Simulation summary

| formula | space group | system | theory | magnetic moment [μB/atom] | observed |
|---|---|---|---|---|---|
| BaCo2O6Sr | No. 187 | - | revTPSS | 0.20 | - |
| CrAl8 | I4/mmm | - | r2SCAN meta-GGA | 0.34 | - |
| Hf2Mn | No. 12 | cell parameters taken from Hf2Mo | DFT (PBEsol) | 0.12 | - |
| Ba3HfMn2O9 | No. 156 | - | DFT (PBEsol) | 0.00 | - |
| Co5Ge3Pd | No. 38 | - | r2SCAN meta-GGA | 0.61 | - |
| Co2Mg | No. 227 | ↑↑↓↓ spin order | WC | 0.00 | - |
| Mn4GaC2As | P-6m2 | at 3 GPa | r2SCAN meta-GGA | 1.13 | - |
| HfO6RuSr2 | No. 12 | at 10 GPa | PBEsol+SOC | 0.20 | - |
| AsMnTi | No. 189 | ferromagnetic alignment | v2-sregTM | 0.21 | - |
| Br6CdCrTl | No. 149 | - | rMS-RPBEl | 0.33 | - |
| CeCu2La3O8 | No. 38 | at 4 GPa | BEEF-vdW | 0.01 | - |
| AlFeSn | No. 107 | (001) plane strained biaxially by +2.25% | SOGGA11 | 0.33 | - |
| UIrSi2 | Immm | - | DFT (PBEsol) | 0.37 | - |
| KFeF6 | R-3 | on the lattice of KOsF6 | DD-r2SCANH | 0.38 | - |
| GaMnPd2 | No. 225 | at 20 GPa | optB86b-vdW | 1.00 | - |
| Au4V | No. 12 | - | DFT (PBEsol) | 0.00 | Au4V (I4/m): saturation moment per atom = 0.2 μB (approximate, one of several experimental values) |